Calculated properties

formula, case, method, remark, lowest helium-ion bombardment energy capable of producing the threshold recoil [eV], lowest neon-ion bombardment energy capable of producing the threshold recoil [eV], lowest argon-ion bombardment energy capable of producing the threshold recoil [eV], lowest krypton-ion bombardment energy capable of producing the threshold recoil [eV], lowest xenon-ion bombardment energy capable of producing the threshold recoil [eV], minimum incident electron energy to transfer the threshold recoil energy [keV]
initially adsorbate-free Cu(111) slab with H added at an areal density of 18.2 nm⁻², "recoil ejection of H from the surface, momentum imparted along the outward normal to the topmost atom, H, held to the surface by 3 H-Cu bonds, 0.66 nm² surface cell at 0 K", r2SCAN molecular dynamics, "this method missed its lab check on differences between elements' cohesive energies; from the kinematics of one elastic head-on hit from behind, so not a sputtering threshold", 3.77, 13.4, 25.2, 51.6, 80.1, 1.11